monoclinic YZn3GaBi4 in P21/c was studied in r²SCAN+rVV10, where its density equals 8.61 g/cm³, its energy above competing phases equals 63 meV/atom, its cohesive energy equals 2.74 eV/atom and its states at Fermi level equals 0.26 per eV per atom. Within r²SCAN+rVV10, MnSi2Bi in P1 is found to have a density of 7.37 g/cm³, an energy above competing phases of 85 meV/atom, a cohesive energy of 4.03 eV/atom and a states at Fermi level of 0.09 per eV per atom. monoclinic La3Au5Si2 in Cm was studied in r2SCAN meta-GGA, where its density equals 10.44 g/cm³, its energy above competing phases equals 33 meV/atom, its cohesive energy equals 4.67 eV/atom and its states at Fermi level equals 0.48 per eV per atom. Within r²SCAN+U, trigonal Ni3Fe2TeO9 in P3c1 is found to have a density of 5.96 g/cm³ and an energy above competing phases of 32 meV/atom. triclinic Ba2CuTaTe5 in P1 was studied in r2SCAN meta-GGA, where its density equals 6.23 g/cm³, its energy above competing phases equals 81 meV/atom, its cohesive energy equals 4.09 eV/atom and its states at Fermi level equals 0.27 per eV per atom. Within r2SCAN meta-GGA, triclinic Sr3YFeN4 in P-1 is found to have a density of 4.95 g/cm³, an energy above competing phases of 217 meV/atom and a cohesive energy of 4.55 eV/atom. triclinic Sr3RuSb3 in P1 was studied in r²SCAN+rVV10, where its density equals 5.55 g/cm³, its energy above competing phases equals 76 meV/atom, its cohesive energy equals 3.92 eV/atom and its states at Fermi level equals 0.25 per eV per atom. Within r2SCAN meta-GGA, tetragonal NiPd5In2 in P4/mmm is found to have a density of 10.96 g/cm³, an energy above competing phases of 40 meV/atom, a cohesive energy of 4.17 eV/atom and a states at Fermi level of 0.42 per eV per atom. cubic VO2 in F-43m was studied in r²SCAN+U, where its density equals 2.00 g/cm³ and its energy above competing phases equals 128 meV/atom. When VO2 (P21/c) is measured, the density is 4.65 g/cm³ (specific gravity). Within r²SCAN+rVV10, Ag3AlP2 in P1 is found to have a density of 6.11 g/cm³, an energy above competing phases of 74 meV/atom, a cohesive energy of 3.57 eV/atom and a states at Fermi level of 0.15 per eV per atom. Within DFT (PBEsol), orthorhombic Ba2Fe3IrAs4 in C222 is found to have a density of 8.01 g/cm³, an energy above competing phases of -8 meV/atom and a states at Fermi level of 0.45 per eV per atom. Within r²SCAN+rVV10, Cu2RuS3 in Cc is found to have a density of 5.18 g/cm³, an energy above competing phases of 173 meV/atom, a cohesive energy of 4.34 eV/atom and a states at Fermi level of 0.09 per eV per atom.